DFT results

Compound, Symmetry, System, Method, Remark, Result
TiAl, "P4/mmm, No. 123", "L1₀ structure, shear on the (111) plane in the [1-10] direction, all other stress components relaxed", r²SCAN, "run without spin, though a magnetic state lies lower at the highest stress", lowest Christoffel eigenvalue ρv² over all propagation directions at 21% shear strain 4.4 GPa
PtAl2, "Fm-3m, No. 225", "fluorite structure, strained along the (100) plane normal with transverse dimensions clamped", r²SCAN, past the first instability in r2SCAN, stiffness of the softest long-wavelength acoustic mode at a tensile strain of 27% -14.6 GPa; stiffness of the softest long-wavelength acoustic mode at a tensile strain of 30% 9.4 GPa; stiffness of the softest long-wavelength acoustic mode at a tensile strain of 33% 4.8 GPa; stiffness of the softest long-wavelength acoustic mode at a tensile strain of 36% -0.5 GPa
Co, P63/mmc, "under a constant hydrostatic pressure of 4 GPa, in shear on (0001) along [1-100], other stresses relaxed, stress and strain counted from the hydrostatic state", GGA-PBEsol, -, lowest Christoffel eigenvalue ρv² over all propagation directions at 8.8% shear strain 33.6 GPa
RuSi, Pm-3m, "in shear on (110) along [001], other stresses relaxed", r²SCAN, past the first instability in r2SCAN, lowest Christoffel eigenvalue ρv² over all propagation directions at 14% shear strain 62.8 GPa; lowest Christoffel eigenvalue ρv² over all propagation directions at 24.5% shear strain 21.2 GPa
SiC, "P63mc, No. 186", "6H, uniaxial tensile stress along [0001]", r²SCAN, -, stiffness of the softest long-wavelength acoustic mode at a tensile strain of 12.5% 110.9 GPa
WC, "P-6m2, No. 187", "WC structure, under uniaxial tensile stress along [10-11]", r²SCAN, -, stiffness of the softest long-wavelength acoustic mode at a tensile strain of 10% 96.7 GPa
CdTe, "F-43m, No. 216", fully relaxed (111)[-1-12] shear deformation, r²SCAN, past the first instability in r2SCAN, lowest Christoffel eigenvalue ρv² over all propagation directions at 28% shear strain -0.5 GPa; lowest Christoffel eigenvalue ρv² over all propagation directions at 31.5% shear strain -1.6 GPa; lowest Christoffel eigenvalue ρv² over all propagation directions at 35% shear strain -2.7 GPa
NaCl, Fm-3m, "in shear on (110) along [1-10], other stresses relaxed", r²SCAN, -, lowest Christoffel eigenvalue ρv² over all propagation directions at 14% shear strain 8.1 GPa
NbAl3, "I4/mmm, No. 139", "tI8 D0₂₂, stretched along [100] under uniaxial stress", r²SCAN, past the first instability in r2SCAN, stiffness of the softest long-wavelength acoustic mode at a tensile strain of 15% 17.3 GPa
GaSb, F-43m, in hydrostatic tension, r²SCAN, -, stiffness of the softest long-wavelength acoustic mode at 12% mean linear strain 14.4 GPa
FeAl, "Pm-3m, No. 221", under [111] uniaxial tensile stress, r²SCAN, "a lower, probably false magnetic state was set aside; run without spin, though a magnetic state lies lower at the highest stress; past the first instability in r2SCAN", stiffness of the softest long-wavelength acoustic mode at a tensile strain of 17.5% 16.2 GPa; stiffness of the softest long-wavelength acoustic mode at a tensile strain of 20% 14.3 GPa
TiB2, "P6/mmm, No. 191", "AlB2 structure, under uniaxial tensile stress along [2-1-10]", r²SCAN, past the first instability in r2SCAN, stiffness of the softest long-wavelength acoustic mode at a tensile strain of 20% -268.2 GPa; stiffness of the softest long-wavelength acoustic mode at a tensile strain of 22.5% -1801.4 GPa
PdSi, "Pnma, No. 62", "structure type MnP, lattice parameters b < a < c, [010] tensile test under uniaxial stress conditions", r²SCAN, past the first instability in r2SCAN, stiffness of the softest long-wavelength acoustic mode at a tensile strain of 15% -216.4 GPa; stiffness of the softest long-wavelength acoustic mode at a tensile strain of 17.5% -287.7 GPa
Nb, "Im-3m, No. 229", fully relaxed (110)[1-10] shear deformation, r²SCAN, past the first instability in r2SCAN, lowest Christoffel eigenvalue ρv² over all propagation directions at 7% shear strain -2.6 GPa; lowest Christoffel eigenvalue ρv² over all propagation directions at 14% shear strain -6.2 GPa; lowest Christoffel eigenvalue ρv² over all propagation directions at 19.2% shear strain -5.6 GPa
NiAl, "Pm-3m, No. 221", fully relaxed (001)[100] shear deformation, r²SCAN, -, lowest Christoffel eigenvalue ρv² over all propagation directions at 14% shear strain 15.3 GPa; lowest Christoffel eigenvalue ρv² over all propagation directions at 17.5% shear strain 6.6 GPa
Al3Sc, "Pm-3m, No. 221", "Cu₃Au-type, simple shear on the (001) plane in the [110] direction, other stress components relaxed", r²SCAN, -, lowest Christoffel eigenvalue ρv² over all propagation directions at 14% shear strain 27.7 GPa; lowest Christoffel eigenvalue ρv² over all propagation directions at 21% shear strain 9.7 GPa
BaZrO3, "Pm-3m, No. 221", "cubic perovskite structure, stretched along [100] with the remaining stresses relaxed to zero", r²SCAN, past the first instability in r2SCAN, stiffness of the softest long-wavelength acoustic mode at a tensile strain of 5% 81.7 GPa; stiffness of the softest long-wavelength acoustic mode at a tensile strain of 10% 56.9 GPa; stiffness of the softest long-wavelength acoustic mode at a tensile strain of 17.5% 20.3 GPa